Computed values

compound & space group & system & method & remark & result & expt. \\
\hline
InGaZnO$_4$ (amorphous, low density, 5.24 g/cm³) & - & O atom (bonded to 1 In and 2 Ga at 1.83 to 2.07 Å), defect-free, quenched sample 4 & r²SCAN & such values missed their lab check; a learned potential made the glass & C_Q (e²qQ/h) of ¹⁷O 4.68 MHz; asymmetry parameter η of the electric field gradient tensor 0.50 & - \\
clean Pt(111) & - & reaction HfCl4 → HfCl3* + Cl* at a full inhibitor layer of trimethoxy(propyl)silane (bound by Si(nPr)(OMe)3 → SiC6H15O3* + ½ H2; 1.8 per nm²), 1.67 nm² cell & optB88-vdW//r2SCAN+rVV10 & not checked against measurements; the top may be a constrained point on the way into the layer & transition-state level, with the zero of energy at the separated reactants -0.68 eV; ΔE$_{TS}$, inhibited minus uninhibited surface, each at its best site 0.55 eV & - \\
model of the native oxide film on cobalt, wurtzite CoO(0001) with bridging OH at a surface density of 5.7 nm⁻² & - & reaction [C2H3O2]* + Ru(tmm)(CO)3 → [C2H3O2]Ru(tmm)(CO)2* + CO (Ru(tmm)(CO)3 = tricarbonyl(trimethylenemethane)ruthenium) at a full inhibitor layer of acetic acid (bound by AcOH + OH* → C2H3O2* + H2O; 5.7 per nm²), 1.40 nm² cell & HSE06-D3(BJ)//r2SCAN+rVV10 & not checked against measurements & energy of the adsorbed products relative to the separated reactants 1.33 eV; energy of the separated products relative to the separated reactants 1.35 eV & - \\
SiMe3(NMe2) adsorbed on bare InP(110) & - & coverage 0.68 per nm², intact & rev-vdW-DF2//r2SCAN+rVV10 & the same calculation in r2SCAN+rVV10 missed its lab check & adsorption energy (negative if bound) -0.97 eV & - \\
otherwise H-covered Si(110) & - & band of the scissor of SiH2 bonded to Cl and Si (one mode per cell) at the reacting site after the step SiH2Cl2(g) → SiH2Cl* + Cl* (at two bonded surface atoms (bare Si and bare Si)), 1.3 nm² cell & PBEsol & not checked against measurements; the product may have lower forms & infrared intensity I$_⊥$ (per cell, field perpendicular to the surface plane) 0.8 km/mol & - \\
Mo(110)-(2×1)-O (θ = 1/2, 3-fold hollow sites) & - & F atom (bonded to C; one of 6 alike) of intact adsorbed hexafluoroacetylacetone (enol), coverage 0.89 per nm² & RPBE ΔSCF on r2SCAN+rVV10 geometries & not checked against measurements; at best metastable, as a reacted form is lower & core-level F 1s binding-energy shift (relative to F bonded to C in gaseous Hhfac, 1.32 Å from its heavy neighbour, after adding the adsorbate-free surface's work function) -1.88 eV & - \\
amorphous In-Zn oxide (In:Zn = 1:3) & - & O atom (bonded to 4 Zn; 2.95 Å from the defect) at an O vacancy holding one H (charge +1; as H on metal; the missing O was bonded to 1 In and 3 Zn; nearest metals Zn at 1.9 Å, Zn at 2.0 Å, In at 2.3 Å, Zn at 2.4 Å and Zn at 3.1 Å) & r²SCAN & not checked against measurements; a learned potential made the glass; without the cell's charged background, about 0.2 eV higher per unit of positive charge; with the core hole its sign may differ & O 1s BE shift (initial state only) vs. mean O BE of the defect-free film -0.04 eV; initial-state contribution to the O 1s binding energy shift, referenced to the same atom with no defect present 0.01 eV & - \\
Ga-doped layered hexagonal Al$_{0.67}$Sc$_{0.33}$N (16.7% of cation sites, layers held flat) & - & clamped to the wurtzite phase's (0001) plane at +2% biaxial strain, one quasi-random Al24Sc16Ga8N48 cell & r2SCAN+rVV10 & - & effective coordination number (ECN) of Al 3.8; mean bond length at Al sites 1.906 angstrom; effective coordination number (ECN) of Sc 4.6; mean bond length at Sc sites 2.078 angstrom; effective coordination number (ECN) of Ga 3.8; mean bond length at Ga sites 1.942 angstrom & - \\
surface reaction Hf(NH$_2$)Cl$_3$_ads → HfCl$_3$_ads + NH$_2$_ads at the Hf/N-terminated (100) surface of HfN & - & - & harmonic transition-state theory on optB88-vdW//rev-vdW-DF2 & the same calculation in rev-vdW-DF2 missed its lab check on barriers; the program warned about an electronic state & log10 of the forward rate coefficient in s⁻¹ at 200 °C -3.0; log10 of the forward rate coefficient in s⁻¹ at 300 °C -0.2; log10 of the forward rate coefficient in s⁻¹ at 400 °C 1.8; log10 of the backward rate constant in site⁻¹ s⁻¹ at 300 °C and unit coverages 11.5 & - \\
Nb(CH$_2$)(CH$_3$)$_2$Cl$_2$(a) → Nb(CH$_3$)$_2$Cl$_2$(a) + CH$_2$(a) at the Si-terminated NbSi$_2$(10$\bar{1}$2) surface & - & - & optB88-vdW//rev-vdW-DF2 & this method puts whole depositions too far uphill; a bond is so stretched that an adsorbate may be little more than its pieces; the surface itself rearranges & reaction energy at infinite separation of the adsorbed species -0.71 eV & - \\
amorphous SiO2 with 4.1 OH per nm² & - & C atom (in C3H9HfNO; bonded to 3 H and N) of the adsorbed product of the step (O)2Hf(NEtMe)2* + H2O → (O)2Hf(NEtMe)(OH)* + HNEtMe (earlier: Hf(NEtMe)4 binds at O-H and loses NEtMe as HNEtMe, then the grafted group loses NEtMe as HNEtMe to another O-H), coverage 0.69 per nm² & r2SCAN ΔSCF on r2SCAN+rVV10 geometries & not checked against measurements; one small patch, and a learned potential made the glass; the surface is metastable, as it has a lower form; the product may have lower forms & change in C 1s binding energy from its value for C bonded to 3 H and one N in tetrakis(ethylmethylamido)hafnium(IV) vapour 0.21 eV; initial-state component of the C 1s XPS chemical shift relative to carbon bonded to 3 H and N in gaseous tetrakis(ethylmethylamido)hafnium 0.64 eV; screening contribution to the C 1s binding energy shift with respect to C bound to 3 H and N in gaseous TEMAH -0.43 eV & - \\
Ti$_5$Si$_3$ (titanium silicide) & P6$_3$/mcm, no. 193 & (10$\bar{1}$0) face, outer planes as cut: Ti2/Si2/Si2/Ti2 at depths of 0.0/0.4/1.8/2.1 Å & rev-vdW-DF2 & not checked against measurements & surface energy per unit area (at mid-range chemical potentials) 3.06 J/m2; surface energy per unit area (Si-poor limit) 3.24 J/m2; surface energy per unit area (Si-rich limit) 2.88 J/m2 & - \\
near-interface oxygen vacancy in a-Al$_2$O$_3$/a-InGa$_3$Zn$_2$O$_8$ & - & 2.8 Å into the amorphous InGa3Zn2O8 from interface 2, at a site bonded to 3 Ga + 1 Zn & TASK & one site in one model; a lower structure may be missing; the same calculation in HSE06 missed its lab check & U_eff (q = +1) -1.11 eV & - \\
one phosphorus atom incorporated on the zirconium sublattice of ZrSi$_2$ at 1.1 Å below the silicon-terminated (021) face & - & axes c < a < b, P relaxes off the site & r2SCAN+rVV10 on rescaled rev-vdW-DF2 geometries & the same calculation in rev-vdW-DF2 missed its lab check on pure metals; a whole plane shifted sideways, so it may depend on the slab's size; metastable, as a structure with a displaced host atom lies lower; reference state: metastable, as a structure with a displaced host atom lies lower & segregation energy E$_{seg}$ with respect to the same type of site at a depth of 4.6 Å (negative if this site is favoured) -0.90 eV & - \\
polar orthorhombic (Pca21) ZrO2 & - & clamped to the polar phase's (001) plane at -2% biaxial strain, in its own lowest orientation & PBEsol & not checked against measurements & calculated energy band gap 3.76 eV & - \\
CaF2 & Fm-3m & interstitial H next to interstitial H, in its lowest form at each charge & DD-r2SCAN & the pair may not be bound; not checked against measurements & charge-state transition level (2+/0) referenced to the VBM 6.09 eV; pressure coefficient of the energy separation from the VBM up to the (+2/0) level -35 meV/GPa; pressure dependence of the (+2/0) level depth below E$_C$, d(E$_C$ − E$_T$)/dP 106 meV/GPa & - \\
substitutional lanthanum at the Hf site in the 180° polarization domain wall lying on (100) in Pca2_1 HfO$_2$ & - & with the tetragonal pattern kept and the polar layers in register, charge -1, defect at (0.5, 0, 0.5) of the non-polar parent's cell, one defect per 51 Å² of wall & HSE06 on r2SCAN+rVV10 geometries & not checked against measurements; the fixed cell favours places midway through a step; uncorrected for its images' field, which can attract the wall & trapping energy of the defect at the domain wall, positive if attractive 0.090 eV & - \\
wurtzite ZnO & P63mc & N on O's site next to interstitial H, charge +1, spin 1/2, about Cs symmetry, nucleus: H with 1 N at 1.03 Å, part of the defect, 1.03 Å from the atom with the most spin & DD-PBE0 on HSE06 geometries & - & isotropic hyperfine constant a of the ¹H nucleus -46.0 MHz; electron–nuclear dipolar coupling A$_{dip}$ of ¹H (A∥ = A$_{iso}$ + 2A_dip) 24.4 MHz; net spin within the atom's Voronoi cell 0.050 electrons & - \\
wurtzite AlN & P6$_3$mc, no. 186 & interstitial cobalt atom & HSE06 & a lower state may be missing; this method missed its lab check on levels & E$_{ZPL}$ (electron capture, initial charge +2) 4.19 eV; E$_{rel}$ (e⁻ capture at q = +2) 0.78 eV; ⟨ħω⟩ (e⁻ capture, initial q = +2) 89 meV; S (Huang–Rhys, lower bound) for e⁻ capture at q = +2 8.8; classical barrier for nonradiative electron capture in the +2 charge state 3.74 eV; luminescence band maximum for radiative capture of an electron by the defect with charge +2 3.41 eV & - \\
intermetallic TiAl$_3$ & I4/mmm, no. 139 & lanthanum substitutional on aluminum, the lowest of the inequivalent sites & RPBE on r2SCAN geometries & not checked against measurements & dissolution energy of La with elemental bulk La and Al as reference states 2.29 eV & - \\
monoclinic HfO$_2$ & P2$_1$/c, no. 14 & defect pair of an interstitial nitrogen atom and an interstitial hydrogen atom, charge +1, spin 1/2, about C1 symmetry, nucleus: Hf with 7 O at 2.03 to 2.30 Å and 1 N at 2.86 Å, 2.86 Å from the atom with the most spin & r2SCAN on HSE06 geometries & this charge is never the stable one; the isotropic part lacks core polarization & ¹⁷⁷Hf isotropic hyperfine parameter a$_{iso}$ 15.8 MHz; ¹⁷⁷Hf dipolar HFC A$_{dip}$ (A∥ = A$_{iso}$ + 2A_dip) 1.43 MHz & - \\
wurtzite AlN co-doped with Ga (4.17% of cation sites) and La (4.17% of cation sites) & - & stress-free, one quasi-random Al44Ga2La2N48 cell, single domain & LDA & not checked against measurements & elastic tensor component C$_{11}$ 354 GPa; elastic tensor component C$_{12}$ 142 GPa; elastic tensor component C$_{13}$ 114 GPa; elastic tensor component C$_{33}$ 350 GPa; elastic tensor component C$_{44}$ 99 GPa & - \\
Ag & Fm$\bar{3}$m, no. 225 & Fe substituting for Ag at an intrinsic stacking fault (ISF) on (111) & r²SCAN & an electronic state is unsure & Q$_{Bader}$(Fe), site nearest the fault plane 0.50 e; d$_{NN}$(Fe), site closest to fault plane 2.862 angstrom; Q$_{Bader}$(Fe), far from the fault 0.50 e; d$_{NN}$(Fe) far from the fault 2.859 angstrom; V$_{rel}$ (far from the fault) -3.4 Å^3 & - \\
amorphous 5:1:6 indium-gallium-zinc oxide & - & Ga atom (bonded to 4 O; 2.91 Å from the defect) at an O vacancy (charge +2; the missing O was bonded to 1 In, 1 Ga and 2 Zn; nearest metals In at 2.2 Å, Zn at 2.6 Å, Zn at 2.8 Å, Ga at 2.9 Å and Zn at 3.0 Å) & LAK on r2SCAN geometries & such values missed their lab check; a learned potential made the glass; the structure isn't a minimum in HSE06 & quadrupole interaction constant C_Q of the ⁷¹Ga nucleus 19.5 MHz & - \\
C1-structure NiSi$_2$(111) with Si termination and one Ti adatom per simulation cell & - & cut with its top layer 0.78 Å above the next (Ni) layer, 151 Å² surface cell & r2SCAN + Boltzmann transport & this method missed its lab check on pure metals & drift-momentum loss fraction 1 − p on electron scattering (specular = 0) 0.598; excess resistivity × film thickness per surface, thick-film limit 18.14 μΩ cm nm; diffuse scattering cross section per defect 15.5 Å²; Δ(ρt)/n$_d$ with n$_d$ in nm⁻² (clean surface as reference) 4.70 μΩ cm nm & - \\
gas-phase silylation Pt(MeCp)(CH3)3 + Si2H6 → Pt(MeCp)(SiH3)(CH3)2 + SiH3CH3 & - & - & transition-state theory with Eckart tunneling on ωB97M-V//ωB97X-D3(BJ) & not checked against measurements; part of the path wasn't followed, so the barrier may be higher; a far lower saddle may exist & log10 of the per-collision reaction probability at 100 °C in the high-pressure limit -28.7; log10 of the per-collision reaction probability at 200 °C in the high-pressure limit -24.2; log10 of the per-collision reaction probability at 300 °C in the high-pressure limit -21.2; log10 of the per-collision reaction probability at 400 °C in the high-pressure limit -19.0 & - \\
vacant O site in amorphous Ga–Zn oxide (Ga:Zn = 5:1) & - & 174-atom sample no. 8 & r2SCAN + transition-state theory & a learned potential made the glass; not checked against measurements & base-10 logarithm of the defect diffusivity in cm²/s at 100 °C in the +2 charge state -26.7; base-10 logarithm of the defect diffusivity in cm²/s at 200 °C in the +2 charge state -21.3; base-10 logarithm of the defect diffusivity in cm²/s at 300 °C in the +2 charge state -17.8; base-10 logarithm of the defect diffusivity in cm²/s at 400 °C in the +2 charge state -15.4 & - \\
Rh(CH$_2$CHCH$_2$)$_3$ on the (111) surface of rhodium precovered with 5.7 CO species per nm² & - & 1.57 nm² cell & r2SCAN+rVV10//rev-vdW-DF2 & the same calculation in rev-vdW-DF2 missed its lab check on clean surfaces; the slab's lower magnetic state isn't used & adsorption energy E$_{ads}$ (negative = bound) -2.71 eV & - \\
reaction AlCpCl* → Al(Cp)* + Cl* on Al/Ir-terminated IrAl(110) & - & - & rev-vdW-DF2 & this method missed its lab check & reaction barrier measured from the adsorbed reactant 1.18 eV & - \\
hexafluorobutadiene adsorbed on fluorinated α-Al2O3(0001), with 15.3 bridging F per nm² & - & coverage 0.73 per nm², intact & r2SCAN+rVV10 & - & Bader net charge on the adsorbed molecule or its fragments 0.00 e; adsorption-induced vacuum level shift -0.01 eV & - \\
zincblende GaP & - & silicon substitutional on gallium & DD-RSH-CAM & not converged with the cell's size; this method missed its lab check & charge-state transition level (+/0) referenced to the VBM 2.10 eV; charge-state transition level (+/0) under the CBM 0.21 eV & GaP (F-43m): defect level below the conduction band 0.082 eV (for Si, donor on Ga site); GaP (zincblende, F-43m): defect level below the conduction band 0.082 eV (for Si, donor, Ga site) \\
amorphous 1:1:2 indium-gallium-zinc oxide & - & Zn atom (neighbours O at 1.95, 1.98, 2.04 and 2.05 Å; nearest metal Zn at 2.91 Å; 2.74 Å from the defect) at interstitial H (charge 0; as H on metal; nearest metals Zn at 1.8 Å, Zn at 2.4 Å, Zn at 2.4 Å, Zn at 2.7 Å and Zn at 3.1 Å) & HSE06 on r2SCAN geometries & a learned potential made the glass; the isotropic part lacks core polarization; this form is never the stable one in HSE06 & A$_{iso}$(⁶⁷Zn) -7.4 MHz; smallest-magnitude principal value of the ⁶⁷Zn hyperfine tensor -7.2 MHz; ⁶⁷Zn hyperfine tensor eigenvalue of second-largest magnitude -7.4 MHz; largest-magnitude principal value of the ⁶⁷Zn hyperfine tensor -7.6 MHz & - \\